DFT results

PBE0-D3(BJ)//ωB97X-D3(BJ) predicts that the gas-phase reaction HfCpCl3 + Si(NH2)(OSiH3)3 → Hf(NH2)Cl3 + Si(OSiH3)3(cyclo[CHCHCHCHCH]) (second reactant: a molecular model of an amino group on oxide; surface modeled: silicon oxynitride) (remark: not checked against measurements; the saddle lies below the separated products; another of the model's groups binds in the highest saddle, which may lie too low) has an enthalpic barrier at 298 K from infinitely separated reactants along the singlet reaction path of 93.0 kJ/mol.

CCSD(T)//ωB97X-D3(BJ) gives the silylation channel of the gas-phase NbF$_5$ + SiHCl$_3$ reaction leading to Nb(SiCl$_3$)F$_4$ + HF (remark: not checked against measurements; its basis overbinds saddles with such heavy atoms, so the barrier is probably too low) an enthalpic barrier at 298 K from infinitely separated reactants along the singlet reaction path of 173.0 kJ/mol.